Computed values

Calculations on an In atom (bonded to 6 O at 2.09 to 2.43 Å) in non-crystalline In-Zn oxide of metal composition In:Zn = 2:1 (quenched, defect-free, sample ID 3) with r²SCAN with semicore states (remark: such values missed their lab check, which had only other elements; a learned potential made the glass) yield a C_Q (e²qQ/h) of ¹¹⁵In of 317 MHz.
With DFT (PBEsol), we obtain for anion-site As-doped (4.17%) layered hexagonal Al$_{0.75}$Sc$_{0.25}$N, constrained flat (cell and ions relaxed to zero stress, single Al$_{36}$Sc$_{12}$N$_{46}$As$_{2}$ SQS cell) (remark: not checked against measurements) an energy difference from the wurtzite phase, E − E$_{wurtzite}$ of 165.6 meV per formula unit.